Simulation summary

clean α-Al2O3(0001) slab, surface Al atom (bonded to 3 O, and to O of the adsorbate; 0.3 Å above the adsorbate-free surface's top heavy atom) beside intact adsorbed HCOOH, at a coverage of 0.73/nm²
functional: HSE06 ΔSCF on r2SCAN+rVV10 geometries
remark: its calibration, in a metal, may not carry over; at best metastable, as a reacted form is lower
EB(Al 2p3/2) (adsorbate-free surface E_vac = 0, calibrated to one experimental line): 78.59 eV

bare RuAl(110), surface Al atom (bonded to 6 Ru and Al, and to N and Si of the adsorbate; 0.2 Å above the adsorbate-free surface's top heavy atom) beside reacted SiH3(NEt2) (split into C4H11NSi (on Al and Ru) and 2 × H (on Ru)), coverage 1.00 per nm²
functional: RPBE ΔSCF on r2SCAN+rVV10 geometries
remark: its lab check passed, but had no case like this; its calibration, in a metal, may not carry over; other products may be lower
Al 2p3/2 binding energy (referenced to the Fermi level, calibrated to one measured line): 72.34 eV

α-quartz SiO2(0001) with a geminal silanol density of 9.7 nm⁻², Al atom (bonded to 3 C, and to O of the surface) of intact adsorbed AlMe3, at a coverage of 0.70/nm²
functional: PBEsol ΔSCF on r2SCAN+rVV10 geometries
remark: its lab check passed, but had no case like this; its calibration, in a metal, may not carry over
EB(Al 2p3/2) (adsorbate-free surface E_vac = 0, calibrated to one experimental line): 77.81 eV

AlN(10-10), with one NH2 on each top Al and one H on each top N, Al atom (in C4H10Al; bonded to 2 C, and to 2 N of the surface) of the adsorbed product of the step N-H* + AlEt3 → N-AlEt2* + C2H6, coverage 1.08 per nm²
functional: PBEsol ΔSCF on r2SCAN+rVV10 geometries
remark: its lab check passed, but had no case like this; its calibration, in a metal, may not carry over; the product may have lower forms
EB(Al 2p3/2) (adsorbate-free surface E_vac = 0, calibrated to one experimental line): 76.92 eV

adsorbate-free Al(111), surface Al atom (bonded to 6 Al, and to N of the adsorbate; 0.6 Å above the adsorbate-free surface's top heavy atom) beside the adsorbed product of the step SiMe3(NMe2) → SiMe3* + NMe2*, at a coverage of 0.91/nm²
functional: PBEsol ΔSCF on r2SCAN+rVV10 geometries
remark: its lab check passed, but had no case like this; the product may have lower forms
Al 2p3/2 binding energy (referenced to the Fermi level, calibrated to one measured line): 72.77 eV
ΔEB(Al 2p3/2) relative to the substrate line: 0.13 eV

bare, unpassivated (110) NiAl, surface Al atom (bonded to 6 Ni and 4 Al, and to N of the adsorbate; 0.1 Å above the adsorbate-free surface's top heavy atom) beside intact adsorbed N2O, at a coverage of 1.08/nm²
functional: PBEsol ΔSCF on r2SCAN+rVV10 geometries
remark: its lab check passed, but had no case like this; its calibration, in a metal, may not carry over; at best metastable, as a reacted form is lower
Al 2p3/2 binding energy (referenced to the Fermi level, calibrated to one measured line): 72.72 eV